Calculated properties

1. bare Ir(111), ordered monolayer of the amine C8H19N (R-NH2 → RNH2*, R = octyl), 3.93 molecules per nm², 1 per cell: optB88-vdW on rev-vdW-DF2 geometries (remark: not checked against measurements; noisy by about 0.05 eV) Φ_bare 5.77 eV
2. clean Re(0001) single-crystal surface, ordered monolayer of the thiol C10H5F17S (R-SH → RS* + ½ H2, R = 1H,1H,2H,2H-perfluorodecyl), molecular coverage 3.81 nm⁻², 1 per periodic cell: optB88-vdW on rev-vdW-DF2 geometries (remark: not checked against measurements; noisy by about 0.05 eV) Φ_bare 5.26 eV
3. uncoated NiAl(110) substrate, ordered monolayer of the amine C4H11N (R-NH2 → RNH2*, R = butyl), molecular coverage 4.33 nm⁻², 1 per periodic cell: optB88-vdW on rev-vdW-DF2 geometries (remark: not checked against measurements; noisy by about 0.05 eV) Φ_bare 4.91 eV
4. clean Co(0001) single-crystal surface, ordered monolayer of the phosphonic acid C12H11O3P (R-PO(OH)2 → RPO3H* + ½ H2, R = biphenyl-4-yl), molecular coverage 3.17 nm⁻², 1 per periodic cell: optB88-vdW on rev-vdW-DF2 geometries (remark: not checked against measurements; noisy by about 0.05 eV) Φ_bare 5.23 eV
5. bare WC(0001), ending in W, ordered monolayer of the carboxylic acid C13H26O2 (R-COOH → RCOO* + ½ H2, R = dodecyl), molecular coverage 4.55 nm⁻², 1 per periodic cell: BEEF-vdW on rev-vdW-DF2 geometries (remark: not checked against measurements) Φ_bare 5.09 eV
6. clean Pt(111) single-crystal surface, ordered monolayer of the carboxylic acid C5H10O2 (R-COOH → RCOO* + ½ H2, R = butyl), molecular coverage 3.75 nm⁻², 1 per periodic cell: optB88-vdW on rev-vdW-DF2 geometries (remark: not checked against measurements; noisy by about 0.05 eV) Φ_bare 6.00 eV
7. clean Pd(111) single-crystal surface, ordered monolayer of the carboxylic acid C5H10O2 (R-COOH → RCOO* + ½ H2, R = butyl), molecular coverage 4.36 nm⁻², 2 per periodic cell: optB88-vdW on rev-vdW-DF2 geometries (remark: not checked against measurements; r2SCAN+rVV10's magnetism here may be an artefact; noisy by about 0.05 eV) Φ_bare 5.57 eV
8. bare Al(111), ordered monolayer of the phosphonic acid C4H11O3P (R-PO(OH)2 → RPO3* + H2, R = butyl), 3.63 molecules per nm², 1 per cell: rev-vdW-DF2 (remark: not checked against measurements) Φ_bare 4.25 eV